r2SCAN meta-GGA predicts that CaLaPt10 (Pmmm) has a N(EF) of 0.64 per eV per atom.
r2SCAN meta-GGA predicts that TaIr5Al4 (P4/mmm) has a N(EF) of 0.17 per eV per atom.